DFT results

PBEsol ΔSCF on r2SCAN+rVV10 geometries predicts that a surface Cu atom (bonded to 9 Cu, and to 2 Co of the adsorbate; level with the adsorbate-free surface's top heavy atom) beside intact adsorbed Co2(CO)8 on bare Cu(111) slab (adsorption density 1.14 nm⁻²) (remark: its lab check passed, but had no case like this; at best metastable, as a reacted form is lower) has a Cu 2p3/2 binding energy (referenced to the Fermi level, calibrated to one measured line) of 932.74 eV and a Cu 2p3/2 BE shift from the substrate signal of -0.07 eV.
HSE06 ΔSCF on r2SCAN+rVV10 geometries predicts that a surface Cu atom (bonded to O, and to O of the adsorbate; 0.6 Å below the adsorbate-free surface's top heavy atom; one of 2 alike) beside reacted hexafluoroacetylacetone (enol) (split into C5HF6O2 (on Cu) and H (on O)) on clean (111) surface of Cu2O (adsorption density 0.81 nm⁻²) (remark: its lab check passed, but had no case like this; another termination may be more stable; the surface is metastable, as it has a lower form; includes a rearrangement of the slab; its calibration, in a metal, may not carry over; other products may be lower; less sure for a transition metal in a compound) has a Cu 2p3/2 BE (vs. E_vac of the adsorbate-free surface, one-point calibration to experiment) of 937.77 eV.